Computed values

With r2SCAN+U and HSE06, we obtain for CaMoO6Y2 in P1, triclinic (remark: signs depend on the cell's orientation) a piezoelectric stress coefficient e31 of -0.46 C/m2, a piezoelectric stress coefficient e32 of -0.19 C/m2, a piezoelectric stress coefficient e33 of -0.88 C/m2, a piezoelectric stress coefficient e34 of 0.02 C/m2, a piezoelectric stress coefficient e35 of 0.17 C/m2 and a piezoelectric stress coefficient e36 of -0.02 C/m2.
Calculations on Ag3FS in R3, rhombohedral with r²SCAN (remark: signs depend on the cell's orientation) yield a piezoelectric stress coefficient e11 of -0.31 C/m2, a piezoelectric stress coefficient e14 of 0.14 C/m2, a piezoelectric stress coefficient e15 of -0.30 C/m2, a piezoelectric stress coefficient e22 of 0.02 C/m2, a piezoelectric stress coefficient e31 of -1.20 C/m2 and a piezoelectric stress coefficient e33 of -0.26 C/m2.
Calculations on GeO4Ti in I-4m2, tetragonal with r²SCAN (remark: signs depend on the cell's orientation) yield a piezoelectric stress coefficient e15 of -0.15 C/m2 and a piezoelectric stress coefficient e31 of -0.68 C/m2.
Calculations on BaAl4Se7 in Pc with r2SCAN+rVV10 and r2SCAN (remark: signs depend on the cell's orientation) yield a piezoelectric stress coefficient e31 of -0.02 C/m2, a piezoelectric stress coefficient e32 of -0.18 C/m2, a piezoelectric stress coefficient e33 of 0.23 C/m2 and a piezoelectric stress coefficient e35 of 0.33 C/m2.
Calculations on C4CaCo3O12 in P1, triclinic with r2SCAN+U and HSE06 (remark: signs depend on the cell's orientation) yield a piezoelectric stress coefficient e11 of -0.11 C/m2, a piezoelectric stress coefficient e12 of 0.02 C/m2, a piezoelectric stress coefficient e13 of -0.05 C/m2, a piezoelectric stress coefficient e14 of 0.00 C/m2, a piezoelectric stress coefficient e15 of 0.22 C/m2 and a piezoelectric stress coefficient e16 of -0.24 C/m2.
Calculations on GeO8Zr3 in I-42m, tetragonal with r²SCAN (remark: signs depend on the cell's orientation) yield a piezoelectric stress coefficient e14 of 2.24 C/m2 and a piezoelectric stress coefficient e36 of 0.62 C/m2.
Calculations on β-Ga2Se3 in Cc with r²SCAN (remark: signs depend on the cell's orientation) yield a piezoelectric stress coefficient e31 of 0.03 C/m2, a piezoelectric stress coefficient e32 of 0.07 C/m2, a piezoelectric stress coefficient e33 of -0.11 C/m2 and a piezoelectric stress coefficient e35 of 0.00 C/m2.
Calculations on zinc nitride fluoride (Zn2NF) in I-42d, tetragonal with r²SCAN (remark: signs depend on the cell's orientation) yield a piezoelectric stress coefficient e14 of 0.08 C/m2 and a piezoelectric stress coefficient e36 of 0.14 C/m2.
Calculations on diindium tritelluride (In2Te3) in I4_1md, tetragonal with r2SCAN+rVV10 and r2SCAN (remark: signs depend on the cell's orientation) yield a piezoelectric stress coefficient e15 of -0.10 C/m2, a piezoelectric stress coefficient e31 of -0.11 C/m2 and a piezoelectric stress coefficient e33 of 0.07 C/m2.
With r²SCAN, we obtain for Bi3LaO12Ti3 in Pc, monoclinic (remark: signs depend on the cell's orientation) a piezoelectric stress coefficient e11 of 0.53 C/m2, a piezoelectric stress coefficient e12 of 1.25 C/m2, a piezoelectric stress coefficient e13 of -0.11 C/m2, a piezoelectric stress coefficient e15 of -0.52 C/m2, a piezoelectric stress coefficient e24 of 4.88 C/m2 and a piezoelectric stress coefficient e26 of -0.62 C/m2.
With r²SCAN, we obtain for niobium oxide trifluoride (NbOF3) in P2_12_12_1, orthorhombic (remark: signs depend on the cell's orientation) a piezoelectric stress coefficient e14 of 0.51 C/m2, a piezoelectric stress coefficient e25 of 0.40 C/m2 and a piezoelectric stress coefficient e36 of 0.41 C/m2.
Calculations on ScV2O6 in Cm with r2SCAN+U and HSE06 (remark: signs depend on the cell's orientation) yield a piezoelectric stress coefficient e31 of 0.04 C/m2, a piezoelectric stress coefficient e32 of 0.51 C/m2, a piezoelectric stress coefficient e33 of -0.06 C/m2 and a piezoelectric stress coefficient e35 of -0.08 C/m2.